Task: estimate the HSE06 result for Ag$_2$Cl$_3$Na (100) in #139 (5.8 Å film).
Answer: calculated band gap 2.96 eV

Q: What does PBEsol give for ordered In$_{0.2}$Al$_{0.8}$P (100) in #82 (8.8 Å film)?
A: The calculated band gap is 0.52 eV.

Q: What does PBEsol give for AsN$_3$Pt$_2$ in #4?
A: The calculated band gap is 0.00 eV.

Q: What does HISS+SOC give for AsCa$_2$I (11$\bar{2}$0) in #166 (10.8 Å film)?
A: The calculated band gap is 1.94 eV.

Q: What does HSEsol give for the (001) surface of Ag8In in I4/mmm (6.2 Å film)?
A: The calculated band gap is 0.00 eV.

Q: What does r2SCAN give for Ir$_4$NiPdSi$_4$ in #12?
A: The calculated band gap is 0.00 eV.

Task: estimate the PBEsol result for AgF$_2$Li in #123 (remark: doubtful: the gap is so narrow that the bands may be crossed or inverted).
Answer: calculated band gap 0.10 eV

Q: What does PBEsol+DMFT give for a two-dimensional (2D) nanosheet of Nb$_2$PtS$_4$Se$_2$ in #12 (1 layer)?
A: The calculated band gap is 0.00 eV.

Task: estimate the HISS result for Cd$_3$K$_2$P$_4$Sn (010) in #8 (8.6 Å film).
Answer: calculated band gap 1.35 eV

Task: estimate the HSEsol result for CoInTi$_2$ in #12.
Answer: calculated band gap 0.00 eV

Q: What does r2SCAN give for ordered Cd$_{0.4}$Zn$_{0.6}$Te$_{0.4}$Se$_{0.6}$ in #8?
A: The calculated band gap is 0.43 eV.

Task: estimate the HSE06 result for AuMg$_4$Zn$_3$ (10$\bar{1}$0) in #166 (6.6 Å film).
Answer: calculated band gap 0.00 eV